First-principles data

Formula & Space group & System & Method & E$_{vac}$ − E$_{VBM}$ [eV] \\
\hline
YScN$_{2}$ (110) & P4/mmm & 9.5 Å thick & DFT (LDA) & 3.50 \\